Computed values

| Formula | Symmetry | Case | Theory | Remark | Isotropic hyperfine coupling to arsenic-75 [MHz] | Axial hyperfine interaction parameter b for ⁷⁵As (where A∥ = a + 2b) [MHz] |
|---|---|---|---|---|---|---|
| zinc-blende GaAs | F-43m | As on Ga's site next to Sn on Ga's site, charge 0, spin 1/2, about Cs symmetry, nucleus: As with 3 Ga at 2.43 to 2.45 Å and 1 As at 2.51 Å, 2.51 Å from the atom with the most spin, mean of 2 alike | PBEsol on HSE06 geometries | the isotropic part lacks core polarization; in a test radical the isotropic part was over 25% off the all-electron value | 70.2 | 21.7 |